r²SCAN+D3(BJ) run on 2H-tin disulfide [P-3m1, no. 164] finished: a = 3.659 Å, lattice constant c = 5.955 Å, mass per unit volume = 4.398 g cm⁻³, mean nearest-neighbour distance = 2.569 Å, mean separation ⟨d⟩ between tin and its 6 closest neighbors = 2.569 Å [expt.: a = 3.65, c = 5.88 Å (hexagonal), density = 4.5 g/cm³ (288 to 298 K)]
vdW-DF3-opt1 run on RuAgZn2 [P4/mmm, no. 123] (remark: without LO-TO splitting) finished: highest phonon wavenumber at q = 0 (without LO–TO splitting) = 235 cm-1
PBEsol run on TiV5C3 [R3, no. 146] finished: softest optical mode frequency at q = 0 (negative if unstable) = 207.6 cm-1
HSE06 run on BaSrAu2P2 [P-3m1, no. 164] finished: softest optical mode frequency at q = 0 (negative if unstable) = 55.56 cm-1
PET-OMat-S (machine-learned potential) run on Zr2RuSi2 [Immm, no. 71], [001] axis strained uniaxially by +1% finished: softest optical mode frequency at q = 0 (negative if unstable) = 154.7 cm-1
r²SCAN+D3(BJ)-ATM run on MgZnGeSe4 [I-4, no. 82] finished: hole conductivity effective mass (directional harmonic mean) = 0.625 mₑ
r2SCAN run on TaTi2C2N [P3m1, no. 156] finished: resistivity ρ at 300 K = 26.2 μΩ-cm
PET-MAD-S 1.6 (machine-learned potential) run on MoPt [P-6m2, no. 187], in the unit cell of MoRu finished: softest optical mode frequency at q = 0 (negative if unstable) = 169.3 cm-1
PET-OMat-S (machine-learned potential) run on Hf2ZrTi3N6 [C2/m, no. 12] finished: V/N = 10.8 A^3/atom
PET-OMAD-S (machine-learned potential) run on IrSnTe4 [C2/m, no. 12], [001] axis strained uniaxially by +1.5% finished: total energy per atom referenced to zero strain = 1.083 meV atom⁻¹, stress along the uniaxial loading direction (positive for tension) = 0.740 GPa
r²SCAN+SOC run on GdIr3Pt2 [Cmmm, no. 65] finished: net magnetization = 1.15 μB/atom
LDA run on MnCoS2 [P-4m2, no. 115] finished: V/N = 15.4 A^3/atom
PBEsol run on LN-type zinc metatitanate, [0001] axis strained uniaxially by -4.5% finished: softest optical mode frequency at q = 0 (negative if unstable) = 122.3 cm-1, direction-averaged optical dielectric constant = 6.360, mean long-wavelength refractive index = 2.522, Δn (ne − no) = -0.189
HSE06 run on Ba3As3P3N8O6 [P1, no. 1] finished: highest Γ-point phonon frequency of the simulation cell = 1192 cm-1, enthalpy of mixing ΔH_mix from the P-3 end members Ba3P6N8O6 and Ba3As6N8O6 = -0.815 meV atom⁻¹
PET-MAD-S 1.6+D3(BJ) (machine-learned potential) run on SnPtS2Se2 [C2/m, no. 12], [001] axis strained uniaxially by -0.8% finished: total energy per atom referenced to zero strain = 0.560 meV atom⁻¹, stress along the uniaxial loading direction (positive for tension) = -0.961 GPa
PBEsol run on LaMn2Ga2 [I4/mmm, no. 139] (remark: not the ground state) finished: enthalpy of formation = -0.19 eV per atom
PBEsol+D3(BJ) run on zinc-blende ZnS, [001] axis strained uniaxially by -2% finished: total energy per atom referenced to zero strain = 1.318 meV atom⁻¹, stress along the uniaxial loading direction (positive for tension) = -1.079 GPa
r2SCAN run on TiAgAl5 [P4/mmm] finished: phonon-induced electrical resistivity parallel to the basal plane at 300 K = 26.94 μΩ-cm, phonon contribution to the c-axis resistivity at 300 K = 34.19 μΩ-cm, EPC constant λ = 0.412, conduction-electron mean free path at 300 K = 6.825 nm
r2SCAN run on hexagonal delafossite ScCuO2, [1-100] axis strained uniaxially by -2% (remark: without LO-TO splitting) finished: highest phonon wavenumber at q = 0 (without LO–TO splitting) = 747 cm-1
PET-MAD-S 1.6 (machine-learned potential) run on B20 RuGe finished: V/N = 14.4 A^3/atom
LDA run on B19 MoRh [Pmma], +1.5% shear strain between [100] and [001] finished: DOS within ~0.2 eV of EF = 0.769 states/eV per atom, mean Fermi speed = 4.999 10⁵ m/s, total energy per atom referenced to zero strain = 1.420 meV atom⁻¹, τ_shear = 2.165 GPa
BLYP run on TiCuZnAl [Pmmm, no. 47], in the unit cell of TiAuZnAl finished: DOS within ~0.2 eV of EF = 0.893 states/eV per atom, mean Fermi speed = 3.091 10⁵ m/s
PET-OMAD-S (machine-learned potential) run on beta-Ti3Au (remark: without LO-TO splitting) finished: highest phonon wavenumber at q = 0 (without LO–TO splitting) = 299 cm-1
PET-OMat-S (machine-learned potential) run on SrMnF6 [R-3m, no. 166] finished: V/N = 13.1 A^3/atom
HSE06+D3 run on AuC2N3 [Cmcm, no. 63], biaxial ε∥ = +1.2%, (001) plane finished: a = 3.594 Å, lattice parameter b = 6.249 Å, lattice constant c = 16.59 Å, mass per unit volume = 4.687 g cm⁻³, mean nearest-neighbour distance = 1.312 Å, minimum first-shell distance around Au = 1.953 Å
r2SCAN run on BaScTe3 [C2/m] (remark: doubtful: it relaxed to a cell whose proportions differ from the given one's by over 8%) finished: Debye temperature derived from elastic moduli = 148.7 K
PBEsol run on Li2Ba2ZrSe3S2 [C2/m, no. 12] finished: shear sound speed (polycrystalline) = 2.255 km s⁻¹, Debye temperature derived from elastic moduli = 257.7 K
HSE06 run on RbLiGa2S4 [I-4, no. 82], biaxial ε∥ = +2%, (100) plane finished: calculated minimum direct energy gap = 3.429 eV, total energy per atom referenced to zero strain = 3.144 meV atom⁻¹, mean biaxial stress (tension positive) = 1.020 GPa
LDA run on chalcopyrite cadmium silicon phosphide, under uniaxial strain of +3.6% in the [110] direction, other dimensions fixed finished: total energy per atom referenced to zero strain = 11.89 meV atom⁻¹, stress along the uniaxial loading direction (positive for tension) = 5.039 GPa
PBEsol run on NiAlSn [F-43m, no. 216] finished: bulk modulus B = 116 GPa
r2SCAN run on Cd6STe5 [P-3m1] finished: softest optical mode frequency at q = 0 (negative if unstable) = -63.18 cm-1
SCAN run on Zr2Mo2CN3 [Cmmm] finished: calculated band gap = 0.00 eV